{"compound": "Ca4Sn3Te7", "space_group": "I4/mmm", "method": "r2SCAN+rVV10", "ρ_calc [g/cm3]": 5.23, "signed distance to the hull of all other phases (positive above) [meV/atom]": 12, "crystal binding energy relative to isolated atoms [eV/atom]": 3.84}
{"compound": "LiAc2CuO2Se2", "space_group": "P-4m2, #115", "method": "r2SCAN", "ρ_calc [g/cm3]": 7.49, "signed distance to the hull of all other phases (positive above) [meV/atom]": -8, "crystal binding energy relative to isolated atoms [eV/atom]": 5.36}
{"compound": "SrHf12S8", "space_group": "P2/m, #10", "method": "r2SCAN", "ρ_calc [g/cm3]": 9.41, "signed distance to the hull of all other phases (positive above) [meV/atom]": 72, "crystal binding energy relative to isolated atoms [eV/atom]": 6.17, "Fermi-level density of states [per eV per atom]": 0.15}
{"compound": "Ca6Bi2S9", "space_group": "C2/c, #15", "method": "r2SCAN", "ρ_calc [g/cm3]": 3.74, "signed distance to the hull of all other phases (positive above) [meV/atom]": 36, "crystal binding energy relative to isolated atoms [eV/atom]": 4.39}
{"compound": "Ni8O7", "space_group": "P-3m1, #164", "method": "r2SCAN", "ρ_calc [g/cm3]": 6.96, "signed distance to the hull of all other phases (positive above) [meV/atom]": 61, "crystal binding energy relative to isolated atoms [eV/atom]": 4.84}
{"compound": "LiGeS", "space_group": "R-3m", "method": "r2SCAN", "ρ_calc [g/cm3]": 3.06, "signed distance to the hull of all other phases (positive above) [meV/atom]": 51, "crystal binding energy relative to isolated atoms [eV/atom]": 3.66}
{"compound": "cubic Laves phase NbCr2", "method": "r2SCAN", "ρ_calc [g/cm3]": 7.92, "signed distance to the hull of all other phases (positive above) [meV/atom]": 151, "crystal binding energy relative to isolated atoms [eV/atom]": 4.32, "Fermi-level density of states [per eV per atom]": 0.99, "measured": "density 7.7 g/cm³ (C15, 298 K)"}
{"compound": "Hf3InB4", "space_group": "P-6m2", "method": "r2SCAN", "ρ_calc [g/cm3]": 11.18, "signed distance to the hull of all other phases (positive above) [meV/atom]": 11, "crystal binding energy relative to isolated atoms [eV/atom]": 6.68, "Fermi-level density of states [per eV per atom]": 0.25}
{"compound": "Re10OsC3N2", "space_group": "P-6m2", "method": "r2SCAN", "ρ_calc [g/cm3]": 18.86, "signed distance to the hull of all other phases (positive above) [meV/atom]": 16, "crystal binding energy relative to isolated atoms [eV/atom]": 7.32, "Fermi-level density of states [per eV per atom]": 0.30}
{"compound": "HfMo7", "space_group": "Im-3m, #229", "method": "r2SCAN", "ρ_calc [g/cm3]": 10.95, "signed distance to the hull of all other phases (positive above) [meV/atom]": 37, "crystal binding energy relative to isolated atoms [eV/atom]": 5.75, "Fermi-level density of states [per eV per atom]": 0.47}
{"compound": "Ag13CuIn7Ga7O28", "space_group": "P3, #143", "method": "r2SCANh", "ρ_calc [g/cm3]": 7.22}
{"compound": "AgBiS", "space_group": "Pnma", "method": "r2SCAN", "ρ_calc [g/cm3]": 6.79, "crystal binding energy relative to isolated atoms [eV/atom]": 2.81}